Simulation summary

r2SCAN meta-GGA predicts that Pd5AlSe (P4/mmm, tetragonal) has a bandwidth of hyperbolic dispersion of 0.00 eV and an average interband ε₂ between 800 and 2500 nm of 43.